Simulation summary

Mo3Si4U2 in P21/c
functional: PBEsol, fully quasi-harmonic
direction-averaged CLTE (PBEsol, full QHA, T = 300 K): 5.8 10⁻⁶/K

ScCr6Ge6 in Amm2
functional: r2SCAN
heat of formation: -0.2 eV per atom